Calculated properties

LDA predicts that RuTaO4 (Cmmm) has a ρ of 8.816 g/cc, an average nearest-neighbor distance of 1.986 Å, an a of 6.436 Å, a b of 6.544 Å, a lattice parameter c of 3.095 Å and a mean distance d_avg of the 6 nearest atoms from the Ta site of 1.995 Å.